{"compound": "In2AsSb(100)", "space_group": "P4/nmm, No. 129", "system": "11.3 Å thick layer", "method": "LDA", "density of states N(E) averaged over approximately EF ± 0.2 eV [states/eV per atom]": 0.427}
{"compound": "Zr2Ti2VN5", "space_group": "R-3m", "system": "Hf substituting for Zr, 1 in 8", "method": "r²SCAN+SOC", "remark": "doubtful: the cells may differ in a second way, such as a distortion that only some of them made, so their differences needn't come from the stated change", "density of states N(E) averaged over approximately EF ± 0.4 eV [states/eV per atom]": 0.441}
{"compound": "WSeTe", "space_group": "C2/m", "system": "sheet, 2 layers", "method": "vdW-DF", "density of states N(E) averaged over approximately EF ± 0.2 eV [states/eV per atom]": 0.263}
{"compound": "Mg3Y3PtPd2", "space_group": "P31m", "system": "Ag substituting for Mg, 1 in 9", "method": "r²SCAN", "lattice parameter a [Å]": 7.367, "cell parameter along the c axis [Å]": 4.108, "mean dopant-site bond length (CN = 12) [Å]": 3.100, "relative change in volume per atom [%]": -0.565}
{"compound": "La3AuAg3", "space_group": "Imm2, No. 44", "method": "PBEsol", "bulk modulus [GPa]": 54}
{"compound": "Fe2IrAl3(110)", "space_group": "P4/mmm, No. 123", "system": "4.1 Å thick layer", "method": "PBEsol+SOC", "calculated band gap [eV]": 0.0}
{"compound": "MgZrSb", "space_group": "P4/nmm, No. 129", "method": "PBEsol", "density of states N(E) averaged over approximately EF ± 0.2 eV [states/eV per atom]": 0.283, "GH [GPa]": 40.17, "Young's modulus E in the Hill approximation [GPa]": 102.3, "elastic constant C11 [GPa]": 113.4, "elastic constant C12 [GPa]": 60.14, "elastic constant C13 [GPa]": 42.84}
{"compound": "HfNbNiSi2(010)", "space_group": "C2/m, No. 12", "system": "5.7 Å thick layer", "method": "HSE06", "electron work function [eV]": 4.3}
{"compound": "hexagonal YH3O3", "method": "HSE06", "calculated band gap [eV]": 5.6}
{"compound": "V3Cr4W", "space_group": "Im-3m, No. 229", "method": "MACE-MPA-0 (machine-learned potential)", "V/N [A^3/atom]": 13}
{"compound": "Sr2Mn2O5", "space_group": "Pbam", "method": "PBEsol+DMFT", "remark": "not the ground state", "max. long-lived d moment (PM state) [Bohr magnetons]": 3.846, "largest instantaneous d-electron local moment [Bohr magnetons]": 3.944}
{"compound": "Mg3Zn4O7", "space_group": "C2/m, No. 12", "method": "r²SCAN+D3(BJ)-ATM", "calculated largest gap near EF [eV]": 2.942, "calculated electronic gap between occupied and empty levels [eV]": 2.942}